DFT results

melt-quenched amorphous InGaZnO₄ (quench rate 270 K/ps), O atom (neighbours Ga at 1.87 Å (which has 4 O), Zn at 1.98 Å (4 O), Zn at 2.07 Å (4 O), In at 2.20 Å (6 O)), pristine structure from quench run 1, 1 eV line broadening, absolute energy scale set by the measured peak of ZnO / LAK with a full core hole on r²SCAN geometries (remark: such values missed their lab check; a learned potential made the glass) / O K-edge XANES onset energy at σ = 0.25 Mb: 532.37 eV / center of gravity of the O K-edge absorption from 528 to 548 eV: 538.40 eV / 1st peak energy in O K-XANES (of 2 peaks): 534.3 eV / energy of the 2nd of 2 peaks in the O K-edge XANES: 538.2 eV